Pt(MeCp)Me3 adsorbed on Si0.5Ge0.5(100)-(2×1), with one H on each dimer atom, coverage 0.82 per nm², intact / RPBE-D3//r2SCAN+rVV10 (remark: not checked against measurements; one random arrangement of the alloy) / adsorption energy, negative when adsorption is favourable: -0.54 eV
gas-phase reaction ZnMe(hmds) → ZnMe + hmds, hmds: bis(trimethylsilyl)amido / ωB97M-V//PBE0-D3(BJ) (remark: not checked against measurements; unsure, as CCSD(T) disagrees) / bond dissociation enthalpy at 298 K: 394.9 kJ mol⁻¹ / free energy change ΔG for the reaction at 298 K, 1 bar: 341 kJ mol⁻¹ / free energy change ΔG for the reaction at 500 K, 1 bar: 303 kJ mol⁻¹ / free energy change ΔG for the reaction at 700 K, 1 bar: 265 kJ mol⁻¹
adsorbed cyclo[CH(SiCl)CHCHCHCH] species on (011)-oriented, silicon-terminated RhSi (isostructural with MnP, axes chosen so that b < a < c) / r2SCAN+rVV10//rev-vdW-DF2 (remark: the same calculation in rev-vdW-DF2 missed its lab check) / E$_{form}$ using HCl, SiH$_{4}$, CH$_{4}$ and H$_{2}$ gases as references: 3.49 eV
TiSi$_{2}$ (Cmcm, no. 63), Pt$_\text{Si}$ defect, Si 4c site with nearest-neighbor Si at 2.51 Å / r2SCAN + defect scattering theory (remark: not checked against measurements) / average residual resistivity per at.% over crystal directions, dilute limit: 59.4 μΩ cm per at.% / Δρ$_{0}$,a/c in the dilute limit: 32.4 μΩ cm per at.% / specific residual resistivity along the b axis (dilute limit): 115 μΩ cm per at.% / c-axis residual resistivity per atomic percent in the dilute limit: 30.7 μΩ cm per at.%
Te substitutional at the Se site of freestanding single-layer 1T-PtSe$_{2}$ / rev-vdW-DF2 / stable charge state at midgap Fermi level: 0.00 e
amorphous indium gallium zinc oxide with an atomic ratio of In:Ga:Zn = 4:2:3, O atom (bonded to 1 In, 1 Ga and 2 Zn; 2.94 Å from the defect) at an O vacancy holding one H (charge +1; as H on metal; the missing O was bonded to 3 In; nearest metals In at 2.0 Å, In at 2.2 Å, In at 2.2 Å, Ga at 3.0 Å and Zn at 3.1 Å) / HSE06 on r2SCAN geometries (remark: such values missed their lab check; a learned potential made the glass) / C_Q(¹⁷O): 3.35 MHz
reaction Sc(acac)* → Sc(CH3C(O)CHC(CH2)O)* + H* on Sc/Si-terminated ScSi(010) (axes c < a < b), acac: acetylacetonate / rev-vdW-DF2 (remark: the program warned about an electronic state; the barrier may be too low, as DFT didn't follow the whole path) / C-H bond length in the transition state (breaking bond): 1.58 Å / imaginary frequency of the transition state (magnitude, rigid slab): 1016 cm⁻¹ / Bader charge on the adsorbate in the transition state (net): -0.65 e / ΔE$_{ZPE}$‡ for the forward reaction: -0.16 eV
gas-phase reaction Al(N(CH3)2)2(CH3) → AlH(N(CH3)2)(CH3) + CH3NCH2 / r2SCAN-D4//PBE0-D3(BJ) (remark: the same calculation in ωB97M-V missed its lab check) / reaction enthalpy at 298 K: 171.2 kJ mol⁻¹